Computed values

| Compound | Symmetry | Case | Theory | Average nearest-neighbor distance around Ge (CN = 14) [Å] |
|---|---|---|---|---|
| ordered Cr₅Sn₀.₅Ge₀.₅ | Cmmm | superlattice, 1/1 stacking | DFT (r2SCAN) | 2.668 |